Computed values

r²SCAN run on amorphous phase of In-Ga-Zn-O with 1:3:2 cation stoichiometry, O atom (bonded to 2 Ga and 1 Zn; 3.81 Å from the defect) (the lower in coupling of 2 such) at an O vacancy holding one H (charge -1; as H on metal; the missing O was bonded to 3 Ga; nearest metals Ga at 1.4 Å, In at 2.1 Å, Zn at 2.4 Å, Ga at 3.3 Å and Ga at 3.4 Å) (remark: such values missed their lab check; a learned potential made the glass; metals trap two of the electrons, and in HSE06 such forms are almost never as stable as charge +1) finished: ¹⁷O quadrupolar coupling constant C_Q = -6.20 MHz, EFG asymmetry parameter η = 0.69
HSE06 on r2SCAN geometries run on amorphous InGaZnO4 (cooled at 270 K/ps), O atom (bonded to 2 In and 1 Zn; 3.11 Å from the defect) at interstitial H (charge -1; as H on metal; nearest metals In at 1.8 Å, In at 2.8 Å, Zn at 3.1 Å, Ga at 3.1 Å and Zn at 3.3 Å) (remark: such values missed their lab check; a learned potential made the glass; usually not the lowest form at this charge; the sign means little, as η is near 1) finished: ¹⁷O quadrupolar coupling constant C_Q = 5.54 MHz
r²SCAN run on amorphous phase of In-Ga-Zn-O with 2:1:3 cation stoichiometry, O atom (bonded to 2 In and 1 Zn; 3.51 Å from the defect) at interstitial H (charge +1; as a hydroxyl; nearest metals In at 2.3 Å, Zn at 2.5 Å, In at 2.6 Å, Zn at 3.0 Å and In at 3.1 Å) (remark: such values missed their lab check; a learned potential made the glass) finished: ¹⁷O quadrupolar coupling constant C_Q = 4.83 MHz, EFG asymmetry parameter η = 0.48
r2SCAN with semicore states run on Ga₂O₃ in the amorphous state, O atom (bonded to 3 Ga at 1.84 to 1.97 Å), quenched, defect-free, sample ID 2 (remark: such values missed their lab check; a learned potential made the glass; the sign means little, as η is near 1) finished: ¹⁷O quadrupolar coupling constant C_Q = 3.70 MHz
HSE06 on r2SCAN geometries run on amorphous phase of In-Ga-Zn-O with 3:1:2 cation stoichiometry, O atom (bonded to 2 Ga and 2 Zn; 3.09 Å from the defect) at an O vacancy holding one H (charge +1; as H on metal; the missing O was bonded to 2 In and 1 Ga; nearest metals In at 2.0 Å, In at 2.4 Å, Ga at 2.4 Å, Ga at 3.2 Å and Zn at 3.5 Å) (remark: such values missed their lab check; a learned potential made the glass) finished: ¹⁷O quadrupolar coupling constant C_Q = -3.28 MHz
HSE06 on r2SCAN geometries run on amorphous phase of In-Ga-Zn-O with 1:1:4 cation stoichiometry, O atom (bonded to 1 Ga and 3 Zn; 3.71 Å from the defect) at interstitial H (charge -1; as a hydroxyl; nearest metals Zn at 2.4 Å, Zn at 2.5 Å, Ga at 2.5 Å, Ga at 2.8 Å and In at 3.2 Å) (remark: such values missed their lab check; a learned potential made the glass; it may ionize in a larger cell; metals trap two of the electrons, and in HSE06 such forms are almost never as stable as charge +1; includes a lasting rearrangement of the glass) finished: ¹⁷O quadrupolar coupling constant C_Q = -2.73 MHz
HSE06 on r2SCAN geometries run on amorphous phase of In-Ga-Zn-O with 4:2:3 cation stoichiometry, O atom (bonded to 2 In, 1 Ga and 1 Zn; 3.92 Å from the defect) at interstitial H (charge +1; as a hydroxyl; nearest metals Zn at 2.3 Å, In at 2.6 Å, In at 2.6 Å, Zn at 2.6 Å and In at 3.0 Å) (remark: such values missed their lab check; a learned potential made the glass; the structure isn't a minimum in HSE06; includes a lasting rearrangement of the glass) finished: ¹⁷O quadrupolar coupling constant C_Q = 3.45 MHz
LAK on r2SCAN geometries run on amorphous In-Ga oxide (In:Ga = 2:1), O atom (bonded to 4 In; 3.88 Å from the defect) at interstitial H (charge -1; as a hydroxyl; nearest metals In at 2.5 Å, Ga at 2.5 Å, In at 2.6 Å, In at 2.6 Å and In at 2.9 Å) (remark: such values missed their lab check; a learned potential made the glass; it may ionize in a larger cell; metals trap two of the electrons, and in HSE06 such forms are almost never as stable as charge +1; includes a lasting rearrangement of the glass) finished: ¹⁷O quadrupolar coupling constant C_Q = -2.26 MHz